| compound | system | functional | remark | result |
|---|---|---|---|---|
| α-cristobalite SiO₂(101) surface with 4.9 single silanols/nm² | etch step (*O)2SiF2 + PF5(g) → (*O)SiF3 + *OPF4 (PF5 breaking the Si-O back bond; once the site has reacted with 1 HF), 1.63 nm² surface cell | HSE06-D3(BJ)//r2SCAN+rVV10 | r2SCAN+rVV10 missed its lab check on barriers; a barrierless path may exist | Ea (from the adsorbed state) 1.69 eV; barrier height relative to the separated reactants 1.40 eV; reverse barrier 0.97 eV; overall reaction barrier, taken as the greatest climb from any state to one after it 1.69 eV |
| Cu(100), with half a layer of Cl in fourfold hollows (c(2×2)) | reaction SiMe3(NMe2) → C5H14NSi* + H* (by C-H scission, with the H going to the surface's Cl; SiMe3(NMe2) = (dimethylamino)trimethylsilane), 1.01 nm² supercell | RPBE//r2SCAN+rVV10 | r2SCAN+rVV10 missed its lab check on barriers | activation barrier relative to the adsorbed state 1.74 eV; TS energy relative to separated reactants 2.08 eV |
| bare Co(0001) | reaction BuSH → SBu* + H* (by S-H scission; BuSH = butanethiol), 0.84 nm² cell | rev-vdW-DF2//r2SCAN+rVV10 | r2SCAN+rVV10 missed its lab check on barriers | activation barrier relative to the adsorbed state 0.24 eV; TS energy relative to separated reactants -1.16 eV |
| amorphous Si₃N₄ with surface concentrations [F] = 4.3 nm⁻² and [NH] = 4.3 nm⁻² | etch step (*N)2SiF2 + HF(g) + H2O(g) → (*N)SiF3 + *NH + H2O(g) (HF breaking the Si-N back bond, with H2O as the proton's relay; once the site has reacted with 1 HF), Si center, neighbors before reaction F (1.58 Å), F (1.58 Å), N (1.72 Å) and N (1.74 Å), scission of the 1.72 Å bond, 1.16 nm² cell | rev-vdW-DF2//r2SCAN+rVV10 | r2SCAN+rVV10 missed its lab check on barriers; its edge-sharing tetrahedra may be unusually reactive; one patch of a glass that a learned potential made; one site of one small amorphous model; the saddle covers only part of the step; the surface is metastable, as it has a lower form | Ea (from the adsorbed state) 1.15 eV; barrier height relative to the separated reactants 0.03 eV; reverse activation energy relative to the adsorbed products 1.39 eV |